DFT results

| Crystal | Space group | Case | Theory | Remark | Result |
|---|---|---|---|---|---|
| Sn<sub>2</sub>In<sub>2</sub>AuSb | #166 | - | PET-OMAD-S (machine-learned potential) | - | volume 25.0 Å³/atom |
| GaPd<sub>2</sub>Y(001) slab | #62 | 8.3-Å-thick slab | r2SCAN+SOC | doubtful: it includes the strain energy of another functional's geometry | surface energy 1.41 J/m2 |
| Mg3ZnAl | C2/m | (110) surface, 8.3 Å film | PBEsol | - | surface energy 0.81 J/m2 |
| Bi<sub>2</sub>VTi<sub>4</sub>(101) slab | #140 | 11.4-Å-thick slab | MACE-MPA-0 (machine-learned potential) | - | surface energy 1.24 J/m2 |
| Ga<sub>2</sub>IrV<sub>3</sub>Zr<sub>2</sub> | #44 | - | HSE06 | - | density of states within about 0.4 eV of the Fermi level 0.523 states/eV per atom; spin polarisation near the Fermi level -4.87 %; largest spin moment on one atom 2.290 μB |
| CaAu4Cd2 | I4/mmm | - | PBEsol | - | density of states within about 0.2 eV of the Fermi level 0.273 states/eV per atom |
| Ni<sub>4</sub>Co<sub>3</sub>Mo(100) slab | #139 | 6.9-Å-thick slab | r²SCAN | - | mean distance to the nearest neighbour 2.422 Å; distance between the film's outermost nuclei 5.632 Å; shortest distance between two atoms 2.403 Å |
| CrLaP<sub>2</sub>O<sub>8</sub> | #147 | neutral oxygen vacancy (3-fold site), simulation box of 36 atoms | HSE06 | - | calculated widest gap near the Fermi level 4.338 eV; calculated gap between filled and empty levels 4.338 eV; net spin moment of the cell 9 μB; largest spin moment on one atom 2.922 μB |
| In<sub>4</sub>Rh<sub>2</sub>Ir | - | (10-11) film, slab thickness of about 8 Å, surface indexed in the ordered cell | MS-B86bl | - | work function 3.96 eV |
| CuSbTe | #198 | chlorine substituting for tellurium, 1 in every 8 substituted | PBEsol | - | density of states within about 0.4 eV of the Fermi level 0.497 states/eV per atom |
| Cu<sub>3</sub>CoTi<sub>4</sub> | #99 | - | SG4 | - | density of states within about 0.4 eV of the Fermi level 0.925 states/eV per atom |
| InAg<sub>2</sub>(001) slab | #62 | 13.2-Å-thick slab | MACE-MPA-0 (machine-learned potential) | - | surface energy 0.68 J/m2 |
| CdPo(110) slab | #216 | 9.5-Å-thick slab | N12-SX | - | calculated band gap 1.35 eV |
| AlGa<sub>4</sub>P<sub>3</sub>As<sub>2</sub> | #8 | neutral antisite aluminum on the arsenic sublattice (next to 2 Al and 2 Ga), vs. pure elements, 30 atoms/cell | r2SCAN+D3(BJ)-ATM | - | formation energy 3.73 eV |
| Ta<sub>3</sub>Te<sub>4</sub> | #176 | - | MACE-MPA-0 (machine-learned potential) | - | bulk modulus 58 GPa |
| GeAs<sub>2</sub>Te<sub>4</sub> | #166 | - | SG4 | - | calculated widest gap near the Fermi level 0.253 eV; calculated gap between filled and empty levels 0.253 eV |